Within HSE, orthorhombic TaMo2Pt2Al4 (space group C222) (external pressure of 4 GPa) is found to have a computed band gap E_g of 0.00 eV.
LN-type ZnSnO3 (+1.5% equibiaxial strain in (11-20)) was studied in PBEsol+D3, where its computed band gap E_g equals 1.17 eV. Experimentally, unstrained ZnSnO3 (R3c) has a band gap of 3.4 eV.
rhombohedral AlB6As7 (space group R3) was studied in HSE, where its computed band gap E_g equals 1.83 eV.
Within HSE, trigonal CsCdCoH6 (space group P312) (external pressure of 3 GPa) is found to have a computed band gap E_g of 3.43 eV.